Computed values

rev-vdW-DF2 run on MnP-type PdSn, (110) facet, d_slab = 9.9 Å finished: workfunction = 4.57 eV
DFT-LDA run on CaAg₆Ga₄ in P6̄m2, #187 finished: density of states within about 0.4 eV of the Fermi energy = 0.351 states/eV per atom
r2SCAN+SOC run on Sn3Si2 in Cm, neutral Sn vacancy (site 5 of 6), 30-atom cell, Si-rich (remark: doubtful: it includes the strain energy of another functional's geometry) finished: formation enthalpy = 1.47 eV
HSE06 hybrid DFT run on beryllium monoxide (BeO) in Pm3̄n, #223 finished: a-axis length = 4.634 Å
r2SCAN meta-GGA run on RuCoNi in I4mm, #107, copper atom occupying a nickel lattice site (Cu_Ni), 1 out of 9 finished: density of states within about 0.4 eV of the Fermi energy = 1.120 states/eV per atom, spin polarisation of the electronic states near the Fermi level = -19.32 %, total magnetization of the cell = 28.91 μB, highest spin moment of any atom = 2.011 μB
r2SCAN+SOC run on V2Ru3Ge2 in R3m, (11-20) surface, 10.4 Å film finished: workfunction = 4.54 eV
DFT (PBEsol) run on barium nickel trioxide (BaNiO₃) in P6₃mc, #186, phosphorus atom occupying a nickel lattice site (P_Ni), 16.7% P-doped (remark: doubtful: the cell may not be fully relaxed) finished: highest spin moment of any atom = 0.280 μB
r2SCAN+D3(BJ) run on Be₂Zr in P6/mmm, #191 finished: ΔH_f = -0.18 eV/atom